Tl4Te3S8 [R-3m] by GGA-PBE -> formation energy from the elements -0.06 eV per atom
KEuAlNbO6 [P1] by the free ion's multiplets -> effective magnetic moment of the free f ion at 300 K 3.1 μB